With DFT-r2SCAN, we obtain for Cu on the W site at the (112)[1-10] symmetric tilt grain boundary in C11b WSi<sub>2</sub> (area per solute atom of 0.82 nm²) (remark: not checked against measurements) a solute segregation energy to the energetically preferred site from a substitutional site in bulk WSi<sub>2</sub> (negative if bound) of -0.52 eV.
Calculations on P replacing W at the coincidence heterointerface of the tetragonal polymorph of WSi<sub>2</sub>, (110) face, and the Ti-terminated (111) face of TiN (0.71 nm² of interface per solute atom, surface cell ratio 4:9, relative rotation 0.2°, residual TiN strain 1.2% / 0.4%) with RPBE (remark: not checked against measurements; an idealized interface, with no sites tried inside the TiN) yield a solute segregation energy to the energetically preferred site from a substitutional site in bulk WSi<sub>2</sub> (negative if bound) of -3.32 eV.